Simulation summary

crystal & system & method & remark & energy difference from the polar Pca2_1 phase, E − E(Pca2_1) [meV per formula unit] \\
\hline
Al/Nb co-substituted HfO2 (monoclinic, P21/c) with cation fractions of 12.5% and 12.5%, respectively & stress-free, one quasi-random Hf24Al4Nb4O64 cell & DFT-PBEsol & not checked against measurements & -66.3 \\
antipolar Pbca phase of Hf0.5Zr0.5O2 with 6.25% of the cations replaced by La, another 3.12% by Si and 1.56% of the O atoms removed for charge compensation & stress-free, one quasi-random Zr15Hf14La2SiO63 cell & r2SCAN+rVV10 & not checked against measurements & -4.1 \\
ZrO2 + 6.25 at.% In + 6.25 at.% Nb (cation basis), orthorhombic Pbca, antipolar & stress-free, one quasi-random Zr28In2Nb2O64 cell & DFT-PBEsol & not checked against measurements & -8.6 \\
tetragonal (P42/nmc) Hf0.5Zr0.5O2 with Al on 6.25% of the cation sites, compensating vacancies on 1.56% of the O sites and uncompensated vacancies on 1.56% of the O sites & stress-free, one quasi-random Hf15Zr15Al2O62 cell & DFT-PBEsol & the same calculation in r2SCAN+rVV10 missed its lab check & 23.4 \\
Y/F co-doped o-HfO2 (nonpolar Pbcn, Y on 6.25% of cation sites, F on 3.12% of anion sites) & stress-free, one quasi-random Hf30Y2O62F2 cell & DFT-r2SCAN & not checked against measurements & 34.7 \\
monoclinic (P21/c) ZrO2 with Al on 3.12% of the cation sites, Ga on 3.12% of the cation sites and compensating vacancies on 1.56% of the O sites & stress-free, one quasi-random Zr30AlGaO63 cell & DFT (LDA) & not checked against measurements & -34.9 \\
antipolar orthorhombic (Pbca) Hf0.5Zr0.5O2 with Er on 6.25% of the cation sites and compensating vacancies on 1.56% of the O sites & stress-free, one quasi-random Hf15Zr15Er2O63 cell & DFT-PBEsol & not checked against measurements & -10.4 \\
Fe-doped tetragonal (P42/nmc) ZrO2 with Fe on 6.25% of cation sites and compensating vacancies on 1.56% of O sites & stress-free, one quasi-random Zr30Fe2O63 cell & DFT-PBEsol & the same calculation in r2SCAN+rVV10 missed its lab check & 4.5 \\
Te-doped antipolar orthorhombic Pbca HfO2 with 12.5% of the cation sites occupied by Te & stress-free, one quasi-random Hf28Te4O64 cell & DFT (LDA) & not checked against measurements & 0.4 \\
orthorhombic antipolar HfO2 (space group No. 61, Pbca) containing erbium on 6.25% of its cation sites and charge-balancing oxygen vacancies on 1.56% of its O sites & stress-free, one quasi-random Hf30Er2O63 cell & DFT (LDA) & not checked against measurements & -10.6 \\
orthorhombic antipolar HfO2 (space group No. 61, Pbca) containing yttrium on 12.5% of its cation sites and charge-balancing oxygen vacancies on 3.12% of its O sites & stress-free, one quasi-random Hf28Y4O62 cell & HSE06 on r2SCAN+rVV10 geometries & not checked against measurements & -1.5 \\
non-polar Pbcn phase of HfO2 with 12.5% of the cations replaced by Y and 12.5% by Nb & stress-free, one quasi-random Hf24Y4Nb4O64 cell & r2SCAN+rVV10 & not checked against measurements & 51.3 \\